OsSbSe in P21/c | HSE06 | calculated direct gap Eg^dir: 1.93 eV | calculated band gap including spin-orbit coupling: 1.63 eV | calculated smallest direct gap including spin–orbit coupling (SOC): 1.83 eV
(C4H4N2)(C6H2O2F4) in P-1 | HSE06 | calculated direct gap Eg^dir: 3.21 eV | calculated band gap including spin-orbit coupling: 2.86 eV